formula  symmetry  functional  result
NdTeF  P4/nmm  r²SCAN+rVV10  Fröhlich coupling α of the electrons 0.97; binding of the electrons' large polaron 30.1 meV; mass of the electrons' large polaron 0.441 mₑ; Fröhlich coupling α of the holes 1.14; binding of the holes' large polaron 35.8 meV; mass of the holes' large polaron 0.572 mₑ
Cd2ZnSe3  Imm2  r2SCAN  Fröhlich coupling α of the electrons 0.387; binding of the electrons' large polaron 10.3 meV; mass of the electrons' large polaron 0.109 mₑ; Fröhlich coupling α of the holes 0.87; binding of the holes' large polaron 23.2 meV; mean energy of the longitudinal polar phonons 26 meV
1T-PtS2  -  r²SCAN+rVV10  Fröhlich coupling α of the electrons 0.050; binding of the electrons' large polaron 2.05 meV; mass of the electrons' large polaron 0.318 mₑ; mean energy of the longitudinal polar phonons 40 meV; static permittivity behind the polarons 16.2